ωB97M-V//r2SCAN+rVV10 run on hydroxylated α-Al2O3(0001), with 15.3 bridging OH per nm², reaction O-H* + O-ZnEt* → (O)2Zn* + C2H6 (later ligand exchange; following O-H* + ZnEt2 → O-ZnEt* + C2H6; the grafted Zn is bonded to one O and two OH of the surface), 1.37 nm² cell (remark: r2SCAN+rVV10 missed its lab check on barriers) finished: activation energy Ea = 1.50 eV, energy barrier of the reverse surface reaction, from adsorbed products = 1.39 eV
RPBE//r2SCAN+rVV10 run on α-cristobalite SiO2(101) with single silanols (one OH per surface Si) at 4.9 per nm², reaction O-Ru(EtCp)* + H2 → O-RuH* + EtCpH (co-reactant's ligand exchange; following O-H* + Ru(EtCp)(dmpd) → O-Ru(EtCp)* + Hdmpd; the grafted Ru is bonded to one O and one OH of the surface; dmpd = 2,4-dimethylpentadienyl), in-plane supercell area 1.63 nm² (remark: r2SCAN+rVV10 missed its lab check on barriers; a higher saddle may lie on the way; a lower path may exist; a spin crossing wasn't calculated; the products lie above the transition state; the reference surface relaxed to a lower form; the saddle covers only part of the step) finished: transition-state energy relative to the adsorbed state = 0.07 eV, saddle-point energy relative to the separated reactants = 0.02 eV, overall energy barrier including desorption (largest rise from any state to a later one) = 2.44 eV
r2SCAN+rVV10 run on bare WC(0001), ending in W, etch step HBr(g) → Br (on 3 W) + H (on 3 W) (HBr breaking its H-Br bond), 0.88 nm² slab cell (remark: not checked against measurements; no saddle was found) finished: barrier height measured from the initial state of the reaction path = 0.00 eV
rev-vdW-DF2//r2SCAN+rVV10 run on otherwise uncovered silicon (001) surface with 2×1 periodicity, reaction H* + H* → H2(g) (recombinative desorption) at facing atoms of two dimer rows (Si-H and Si-H), in-plane supercell area 2.36 nm² (remark: r2SCAN+rVV10 missed its lab check on barriers; a bare dimer is flat rather than buckled in some state; a spin crossing wasn't calculated; a state with two lone dangling bonds may have a lower, spin-polarized form; its electronic state is in doubt) finished: activation energy Ea = 2.27 eV, energy barrier of the reverse surface reaction, from adsorbed products = 0.37 eV
r2SCAN+rVV10 run on clean TiN(100) surface, reaction [C4H9N]H* + Ru(EtCp)2 → [C4H9N]Ru(EtCp)* + EtCpH (Ru(EtCp)2 = bis(ethylcyclopentadienyl)ruthenium) at a full inhibitor layer of butylamine (bound by BuNH2 → C4H10N* + ½ H2; 5.6 per nm²), in-plane cell area 1.78 nm² (remark: not checked against measurements; a structure isn't fully relaxed; from a constrained structure, not a true saddle; its electronic state is in doubt) finished: ΔE‡ (from the adsorbed state) = 7.30 eV
rev-vdW-DF2//r2SCAN+rVV10 run on pristine Ru(0001), reaction OctSH → C8H17S* + H* (by C-H scission; OctSH = 1-octanethiol), in-plane cell area 1.57 nm² (remark: r2SCAN+rVV10 missed its lab check on barriers; crowded by its periodic images) finished: ΔE‡ (from the adsorbed state) = 0.71 eV
rev-vdW-DF2//r2SCAN+rVV10 run on m-ZrO2(-111) fluorinated to 18.0 F per nm², ligand transfer F* + TiCl4 → Cl* + TiFCl3, which hands Cl to a top Zr atom (originally bonded to 5 F and 3 O), 1.33 nm² slab cell (remark: r2SCAN+rVV10 missed its lab check on barriers; a higher saddle may lie on the way; a lower path may exist; the starting site has a lower form; the surface is metastable, as it has a lower form) finished: ΔE‡ relative to the adsorbed state = 0.61 eV, transition-state energy vs. reactants at infinite separation = 0.10 eV, transition-state energy relative to the adsorbed products = 0.28 eV
RPBE//r2SCAN+rVV10 run on otherwise H-passivated Ge(110) surface, reaction SiH2CH3* → SiH* + CH4(g) (elimination from an adsorbed fragment; the group's CH3 leaves with one of its own H atoms) at two bonded surface atoms (Ge-SiH2CH3 and Ge-H), in-plane supercell area 1.36 nm² (remark: not checked against measurements) finished: forward barrier from the beginning of the reaction path = 2.61 eV, energy barrier of the reverse surface reaction, from adsorbed products = 1.29 eV